Simulation summary

Crystal; Symmetry; Case; Functional; Result
monoclinic hafnium zirconium titanium nitride (Hf4ZrTiN6); Cm; Nb_Hf defect (site 1 of 4), doped with 12.5% niobium; GGA-PBEsol; electronic density of states near the Fermi level (within about 0.4 eV) 0.329 states/eV per atom
hexagonal zirconium trichloride; P6_3/mcm; neutral V_Zr defect, calculated in a cell of 24 atoms; rev-vdW-DF2; electronic density of states near the Fermi level (within about 0.4 eV) 0.018 states/eV per atom
orthorhombic Hf4CN3; Cmmm; Mo_Hf defect (next to 2 C and 4 N), on 1 of 16 sublattice sites; r²SCAN; electronic density of states near the Fermi level (within about 0.4 eV) 0.243 states/eV per atom
tetragonal hafnium zirconium titanium nitride (HfZr2TiN4); P4/mmm; W_Zr defect, doped with 25% tungsten; r²SCAN; electronic density of states near the Fermi level (within about 0.4 eV) 0.353 states/eV per atom
monoclinic tin germanide (Sn3Ge5); Pm; -; LAK; electronic density of states near the Fermi level (within about 0.4 eV) 0.036 states/eV per atom
tetragonal intermetallic Sc2Hf2CuAg3; I4mm; -; GGA-PBE; electronic density of states near the Fermi level (within about 0.4 eV) 1.048 states/eV per atom
rhombohedral intermetallic Sc2AlGa3; R-3m; -; LDA; electronic density of states near the Fermi level (within about 0.4 eV) 0.493 states/eV per atom
hexagonal molybdenum diboride; P6_3/mmc; neutral V_B defect (site 3 of 3), calculated in a cell of 48 atoms; GGA-PBE; electronic density of states near the Fermi level (within about 0.4 eV) 0.304 states/eV per atom
PtMo3Se8; Pmm2; -; rev-vdW-DF2; electronic density of states near the Fermi level (within about 0.4 eV) 0.362 states/eV per atom
C15 CaAl2; Fd-3m; -; WC; electronic density of states near the Fermi level (within about 0.4 eV) 0.520 states/eV per atom
tetragonal intermetallic Ni4FePt3; I4/mmm; -; GGA-PBEsol; "electronic density of states near the Fermi level (within about 0.4 eV) 1.162 states/eV per atom; degree of spin polarisation around E_F -43.72 %; maximum spin magnetic moment on a single atom 3.099 Bohr magnetons; mixing energy relative to NiFe and NiPt in the P4/mmm structure -28.18 meV/atom"
rhombohedral titanium tantalum carbide (TiTaC2); R-3m; neutral N_i defect, calculated in a cell of 28 atoms; GGA-PBEsol; electronic density of states near the Fermi level (within about 0.4 eV) 0.267 states/eV per atom
MAX-phase Mo2GaC; -; neutral V_Mo defect, calculated in a cell of 32 atoms; r²SCAN; electronic density of states near the Fermi level (within about 0.4 eV) 0.495 states/eV per atom
Rb2SbCl6; Fm-3m; -; GGA-PBEsol; electronic density of states near the Fermi level (within about 0.4 eV) 0.250 states/eV per atom
PbSrNb2O6; Cmmm; -; r²SCAN+rVV10; electronic density of states near the Fermi level (within about 0.4 eV) 0.303 states/eV per atom
trigonal Y3Si2I; P-3m1; neutral H_i defect, calculated in a cell of 24 atoms; GGA-PBEsol; electronic density of states near the Fermi level (within about 0.4 eV) 0.303 states/eV per atom